First-principles data

CdHg$_2$Te$_3$ in C2 by PBEsol -> calculated lowest direct bandgap 0.599 eV
half-Heusler GePtTi, (111) biaxial strain, ε = +1% by PET-MAD-S 1.6 (machine-learned potential) -> strain energy per atom 3.239 meV/atom, average in-plane stress (tensile positive) 2.864 GPa
AsCoMn in P4/nmm, (001) biaxial strain, ε = +2% by PBEsol -> maximum local spin moment 3.017 Bohr magnetons, strain energy per atom 8.364 meV/atom, average in-plane stress (tensile positive) 5.160 GPa
CNTiV in P4/mmm by GFN1-xTB (tight binding) -> elastic constant C$_{44}$ 119.0 GPa, ν$_{VRH}$ 0.297, isotropic aggregate V$_P$ 8.088 km s⁻¹, v$_t$ (polycrystal) 4.347 km s⁻¹, θ$_D$ from elastic constants 700.2 K